Compound  Symmetry  Case  Functional  Result
KZrTe2  -  (11-20)-oriented slab, ~8 Å thick, indexed on the ordered crystal's axes  BEEF-vdW  near-Fermi-level density of states (DOS, window half-width ≈ 0.2 eV) 0.588 states/eV per atom
Co3Ga  -  (100) film, about 7 Å thick, with In for the outermost Ga  DFT-PBEsol  work function Φ 4.7 eV
BaCuSi  P4/nmm, #129  (100) facet, 4.2 Å thick  DFT (r2SCAN)  specific surface energy 0.8 J/m²
ZrCoSi  Pnma, #62  aluminum-on-silicon substitution, site fraction 1/8  DFT-PBEsol  near-Fermi-level density of states (DOS, window half-width ≈ 0.4 eV) 0.711 states/eV per atom